Calculated properties

A N interstitial in β-Si₃N₄ in P6₃/m (charge -1, on the N site with 3 Si at 1.73 to 1.74 Å, atom: Si with 5 N at 1.74 to 1.84 Å, 1.8 Å from the defect) was studied in PBEsol ΔSCF on r2SCAN geometries (remark: such values missed their lab check; the frozen core may make Si's shifts 10 to 20% too large), where its Si 2p XPS chemical shift relative to the defect-free host equals -0.83 eV.
A Si atom (bonded to 1 H at 1.53 Å, 2 O at 1.67 to 1.68 Å and 2 Si at 2.37 to 2.58 Å; bonded to the added H; 0.4 Å into the Si0.75Ge0.25 from the interface) at interstitial H (charge -1; 0.7 Å into the amorphous SiO2 from the interface) in a stack of SiO2 on Si0.75Ge0.25(001) strained to Si was studied in HSE06 ΔSCF (remark: atoms' shifts narrowly missed their lab check; one small model of the interface; the alloy is an ordered stand-in; the frozen core made Si's shifts 12% too large in test molecules), where its Si 2p BE shift (reference: mean line position inside defect-free Si₀.₇₅Ge₀.₂₅) equals 0.96 eV.